{"compound": "hexagonal ReGaI₆", "space_group": "#182", "method": "r2SCAN+rVV10", "V/N [Å3/atom]": 38.6}
{"compound": "cubic CuLiTe", "space_group": "#216", "method": "r2SCAN+rVV10", "V/N [Å3/atom]": 19.7}